{"formula": "intermetallic Pt8In", "sg": "I4/mmm, no. 139", "xc": "N12", "formation energy [eV/atom]": -0.18}